DFT results

r²SCAN+rVV10 gives HfCl₄ on the hydrogen-terminated diamond (111) surface (one H per top-layer C atom) (coverage 1.14 per nm², intact) a smallest interatomic distance between non-bonded adsorbate Hf and surface H atoms of 3.45 Å and a largest change in Hf-Cl bond length on adsorption of 0.003 Å.